Computed values

NaTl-type LiCd in Fd-3m, r2SCAN structure by HSE06 + Boltzmann transport with a constant mean free path (remark: the same calculation in r2SCAN missed its lab check) → ordinary weak-field Hall coefficient at 295 K (negative if electron-like) 0.664 ×10⁻¹⁰ m³/C
NiSbSe in P213, r2SCAN structure by HSE06 → product ρλ of resistivity and mean free path (constant mean free path) 24.2 ×10⁻¹⁶ Ω m²